Calculated properties

zinc beryllium selenide (ZnBe₄Se₅) in I4̄m2 was studied in DFT-r2SCAN, where its total magnetic moment per atom equals 0.00 Bohr magnetons per atom.
Within DFT-r2SCAN, lead magnesium niobium oxide (Pb₃MgNb₂O₉) in Cmmm is found to have a total magnetic moment per atom of 0.00 Bohr magnetons per atom.
Within DFT-r2SCAN, nickel rhodium phosphide (NiRhP) in P6̄2m is found to have a ρ_calc of 9.01 g/cm3, a decomposition energy (negative if stable) of 71 meV per atom, a cohesive energy (E_coh) of 5.13 eV per atom and a density of states at the Fermi energy of 0.42 per eV per atom.
strontium zinc silicide (SrZnSi) in P6₃/mmc was studied in DFT-PBEsol, where its ρ_calc equals 4.34 g/cm3 and its density of states at the Fermi energy equals 0.24 per eV per atom. Experiment gives SrZnSi (P63/mmc) a density of 4.13 g/cm³ (Ni2In type, direct density measurement).
Within r2SCAN+rVV10, from the optical spectrum, hafnium niobium boride (HfNbB₃) in Cmcm is found to have a plasma frequency ω_p of the free electrons of 4.18 eV.
Within DFT-PBEsol, ScZnGeP in P4/nmm (wavelength: 1550, thickness: 10) is found to have a C*_ab of 1, a solar absorptance of a flat surface of 41 %, a visible light transmittance of a film 10 nm thick of 17 %, a hyperbolic window width ΔE of 0.00 eV and a polarization-dependent reflectance difference (1550 nm) of 18 points.
cubic Cs₂HfBr₆ was studied in DFT-r2SCAN, where its ρ_calc equals 4.64 g/cm3, its decomposition energy (negative if stable) equals -102 meV per atom and its cohesive energy (E_coh) equals 3.67 eV per atom.
Within DFT-HSE06, copper niobium sulfide (CuNbS₂) in P6₃mc is found to have a computed VBM–CBM gap of 0.32 eV.
Within DFT-r2SCAN, TiCu₅ intermetallic in F4̄3m is found to have a total magnetic moment per atom of 0.00 Bohr magnetons per atom.
Within anisotropic Eliashberg theory in PBEsol, thallium indium telluride (TlIn₃Te₂) in P3m1 is found to have a T_c obtained by solving the anisotropic Eliashberg equations of 1.2 K.
Within DFT-PBEsol, Th2Sb2AsS in P4mm is found to have a V/N of 24.9 Å3/atom.
indium gallium selenide (InGa₂Se₃) in Cm (gap: HSE06, wavelength: 589, thickness: 500) was studied in DFT-r2SCAN, where its computed Kane energy at the minimum direct band gap equals 2.39 eV.
Within DFT-r2SCAN, sodium magnesium chromium oxide (Na₄MgCr₃O₁₂) in C2/c is found to have a formation energy of -2.11 eV per atom.
Within DFT-r2SCAN, Nb2Be3B in P-6m2 is found to have an intrinsic resistivity at 300 K of 14.3 micro-ohm cm.
Within DFT-r2SCAN, sodium strontium tin selenide (Na₂SrSnSe₄) in Fmm2 is found to have a high-frequency dielectric constant of 5.57.
europium osmium rhodium boride (Eu₂OsRh₄B₄) in Fmmm was studied in DFT (LDA), where its attenuation length at a wavelength of 30.4 nm from time-dependent DFT equals 14.9 nm, its attenuation length at a wavelength of 58.4 nm from time-dependent DFT equals 7.0 nm, its TD-DFT reflectivity R at λ = 30.4 nm equals 1.58 % and its TD-DFT reflectivity R at λ = 58.4 nm equals 12.3 %.